Simulation summary

hexagonal CaLi4Zn (P-6m2) by DFT-r2SCAN -> net magnetization 0.00 μB/atom
Pt2GeAsS2 (P21), (001) surface by the study of adsorption in HSE06 (starting from r²SCAN's structures) (remark: at this coverage) -> HSE06 adsorption energy of H -0.25 eV
monoclinic AgTa3 (C2/m) by DFT-PBEsol -> density 15.50 g/cm³, signed distance to the hull of all other phases (positive above) 59 meV atom⁻¹, DOS at EF 0.97 per eV per atom
triclinic ClMg16N23Sb8 (P1) by r²SCANh -> average volume per atom 13.8 Å³/atom
Hg10TcSiSe4S8 (P1) by DFT-HSE06 -> theoretical direct gap Eg^dir 1.23 eV
Gd2Zr2O7 (Fd-3m) by DFT-HSE06 -> maximum local magnetic moment 6.87 μ_B, saturation magnetization 0.00 T, energy of the lowest non-ferromagnetic order relative to the ferromagnetic state -1 meV per magnetic atom
orthorhombic CaGd2S6Th (Pmn21) by DFT-r2SCAN -> E_form -2.30 eV/atom
tetragonal AuLa4Rh2 (I-42d) by r²SCAN+rVV10 -> shear modulus 13 GPa, Young's modulus E 36 GPa
orthorhombic NbNiSi (Pnma) by DFT-r2SCAN -> net magnetization 0.00 μB/atom
FeSb8(BF4)7F36 (Pm), (20-1) surface by r²SCAN+rVV10 -> surface energy per unit area 0.16 J/m^2
(010)-oriented orthorhombic Nb2Se4Sr surface (P212121) by DFT-r2SCAN -> surface energy per unit area 0.75 J/m^2
(11-22)-oriented hexagonal CGe3Nb5 surface (P63/mcm) by r²SCAN+rVV10 -> surface energy per unit area 2.30 J/m^2